* Na3Li3Sc2F12 (space group Ia-3d): r2SCAN meta-GGA rms vibrational amplitude of sodium along a single axis at T = 0 K 0.071 Å, rms vibrational amplitude of lithium along a single axis at T = 0 K 0.081 Å, rms vibrational amplitude of scandium along a single axis at T = 0 K 0.046 Å, rms vibrational amplitude of fluorine along a single axis at T = 0 K 0.068 Å
* CsCl-type YIn: r2SCAN meta-GGA rms vibrational amplitude of yttrium along a single axis at T = 0 K 0.044 Å, rms vibrational amplitude of indium along a single axis at T = 0 K 0.044 Å
* Ba3MnHf2O9 (space group P-3m1): r2SCAN+U rms vibrational amplitude of barium along a single axis at T = 0 K 0.034 Å, rms vibrational amplitude of manganese along a single axis at T = 0 K 0.034 Å, rms vibrational amplitude of hafnium along a single axis at T = 0 K 0.026 Å, rms vibrational amplitude of oxygen along a single axis at T = 0 K 0.056 Å
* MnTiO3 (space group Cmcm): r2SCAN+U rms vibrational amplitude of manganese along a single axis at T = 0 K 0.045 Å, rms vibrational amplitude of titanium along a single axis at T = 0 K 0.040 Å, rms vibrational amplitude of oxygen along a single axis at T = 0 K 0.064 Å
* La2Pd2O7 (space group Fd-3m): r2SCAN meta-GGA rms vibrational amplitude of lanthanum along a single axis at T = 0 K 0.034 Å, rms vibrational amplitude of palladium along a single axis at T = 0 K 0.029 Å, rms vibrational amplitude of oxygen along a single axis at T = 0 K 0.055 Å
* damiaoite (PtIn2): r2SCAN meta-GGA rms vibrational amplitude of platinum along a single axis at T = 0 K 0.033 Å, rms vibrational amplitude of indium along a single axis at T = 0 K 0.038 Å
* AgInGeSe4 (space group I-4): r2SCAN+rVV10 rms vibrational amplitude of silver along a single axis at T = 0 K 0.054 Å, rms vibrational amplitude of indium along a single axis at T = 0 K 0.043 Å, rms vibrational amplitude of germanium along a single axis at T = 0 K 0.044 Å, rms vibrational amplitude of selenium along a single axis at T = 0 K 0.047 Å
* BiNiIO6 (space group P-31c): r2SCAN meta-GGA rms vibrational amplitude of bismuth along a single axis at T = 0 K 0.032 Å, rms vibrational amplitude of nickel along a single axis at T = 0 K 0.039 Å, rms vibrational amplitude of iodine along a single axis at T = 0 K 0.029 Å, rms vibrational amplitude of oxygen along a single axis at T = 0 K 0.057 Å
* MnFeF5·2H2O (space group Imma): r2SCAN+U rms vibrational amplitude of manganese along a single axis at T = 0 K 0.047 Å, rms vibrational amplitude of iron along a single axis at T = 0 K 0.041 Å, rms vibrational amplitude of oxygen along a single axis at T = 0 K 0.082 Å, rms vibrational amplitude of hydrogen along a single axis at T = 0 K 0.152 Å, rms vibrational amplitude of fluorine along a single axis at T = 0 K 0.068 Å
* Cs2ZnBr4 (space group Pnma): r2SCAN+rVV10 rms vibrational amplitude of cesium along a single axis at T = 0 K 0.056 Å, rms vibrational amplitude of zinc along a single axis at T = 0 K 0.052 Å, rms vibrational amplitude of bromine along a single axis at T = 0 K 0.061 Å
* Zn3As2O6 (space group Pbam): r2SCAN meta-GGA rms vibrational amplitude of zinc along a single axis at T = 0 K 0.045 Å, rms vibrational amplitude of arsenic along a single axis at T = 0 K 0.041 Å, rms vibrational amplitude of oxygen along a single axis at T = 0 K 0.064 Å
* La3SbO7 (space group Cmcm): r2SCAN meta-GGA rms vibrational amplitude of lanthanum along a single axis at T = 0 K 0.034 Å, rms vibrational amplitude of antimony along a single axis at T = 0 K 0.029 Å, rms vibrational amplitude of oxygen along a single axis at T = 0 K 0.060 Å